First-principles data

With PBE, we obtain for orthorhombic Li$_{3}$Ni$_{8}$B$_{6}$ (C222, #21) a ΔE$_{f}$ of -0.26 eV per atom.
Calculations on rhombohedral MnTcBr$_{6}$ (R3, #146) with r2SCAN yield a ΔE$_{f}$ of -0.86 eV per atom.
With r2SCAN, we obtain for rhombohedral NaRhSe$_{2}$ (R-3m, #166) a ΔE$_{f}$ of -0.83 eV per atom.
With PBE, we obtain for orthorhombic MnSiB (Cmcm, #63) a ΔE$_{f}$ of -0.22 eV per atom.